otherwise H-terminated GaN(0001) under +3.0% in-plane strain, reaction NH3(g) + CH3* → NH2* + CH4(g) (exchange with a surface group; the molecule's H atom bonds to the surface group's C atom, and the rest of the molecule stays on the surface) at a surface Ga atom, H-covered to 0.75 monolayer, next to an H-covered Ga, 1.11 nm² periodic surface cell
functional: transition-state theory on r2SCAN+rVV10
remark: not checked against measurements
log10(rate/s⁻¹) per free site from the gas at 1 Torr, 700 °C: 4.3
log10(rate/s⁻¹) per free site from the gas at 1 Torr, 900 °C: 4.0
log10(rate/s⁻¹) per free site from the gas at 1 Torr, 1100 °C: 3.8
log10[k(700 °C)/s⁻¹], starting from the adsorbed state: 5.9
log10[k(900 °C)/s⁻¹], starting from the adsorbed state: 7.1
log10[k(1100 °C)/s⁻¹], starting from the adsorbed state: 8.0